Computed values

Formula; Space group; Case; Theory; Remark; Classical capture barrier from the configuration-coordinate curves (hole capture at charge 0) [eV]
monoclinic HfO₂; #14; Cr_Hf, spin magnetic moments of 1 and 2 μB in charge states +1 and 0, respectively; HISS; "the carrier changes its orbital on the way; the host also self-traps holes; from an extrapolated curve; such barriers missed their lab check, and real ones can be far lower"; 0.05